First-principles data

1. RbCoF4 (P4/mbm): r2SCAN+U net moment 0.00 μB per atom